DFT results

[HSE06] monoclinic Sc6As5Se (C2/m) (remark: doubtful: it includes the strain energy of another functional's geometry): enthalpy of formation = -1.68 eV atom⁻¹
[r2SCAN] LaBiO3 (R-3), neutral Bi-on-La antisite, 30-atom cell: average outward relaxation of the first-neighbor shell around the defect = -0.031 angstrom, maximum displacement of a host atom from its unrelaxed position = 0.114 angstrom
[r2SCAN+rVV10] Nb3MoCoNiCu2 (Pmm2) (remark: doubtful: it includes the strain energy of another functional's geometry): mixing enthalpy with respect to P4mm Nb3MoCo2Cu2 and P4mm Nb3MoNi2Cu2 = -21.88 meV atom⁻¹
[HSE06] orthorhombic Ca2IrNi4Sb3 (C222), substitutional Ge on the Sb site (Ge_Sb) (4-fold site), 1 in every 9 substituted: mean density of states in a window of roughly ±0.4 eV centred on EF = 0.605 states/eV per atom